Calculated properties

* tetragonal Gd3 Si2 in P4/mbm: HSE net spin moment 4.73 μ_B/atom
* Sr2UCu2S5 in C2/m, +1% uniaxial strain along [001]: DFT-LDA net spin moment 0.20 μ_B/atom
* YTiF6 in Fm-3m, -0.5% biaxial strain in the (110) plane: WC net spin moment 0.12 μ_B/atom
* MnNiGe in P63/mmc, spins up-down-up-down: MVS net spin moment 0.00 μ_B/atom
* tetragonal Mn2 Zn3 Zr1 in P4/mmm, -2% biaxial strain parallel to (001): GGA-PBEsol net spin moment 0.00 μ_B/atom
* pyrochlore Y2Mo2O7, at 10 gigapascals: HSE net spin moment 0.36 μ_B/atom
* tetragonal Cr1 Mo1 Pt6 in P4/mmm, (100) biaxial strain, ε∥ = +3%, ε⊥ = 0: BEEF-vdW net spin moment 0.55 μ_B/atom
* tetragonal Rh2 Si2 U1 in I4/mmm, (110) biaxial strain, ε∥ = +3.6%, ε⊥ = 0: optB86b-vdW net spin moment 0.00 μ_B/atom
* tetragonal Ag1 Co4 Ti5 in P4/mmm, +0.5% strain applied along the [110] axis: r²SCAN (remark: doubtful) net spin moment 0.46 μ_B/atom
* triclinic Co2 Ni5 Pd1 Pt1 in P1: HSE net spin moment 1.01 μ_B/atom
* tetragonal C2 Cr2 N3 Ti3 in I4mm, with the lattice vectors of Zr3Cr2C2N3: MS1 net spin moment 0.55 μ_B/atom
* Fe4IrRhSi2 in P-4m2: HSE net spin moment 1.43 μ_B/atom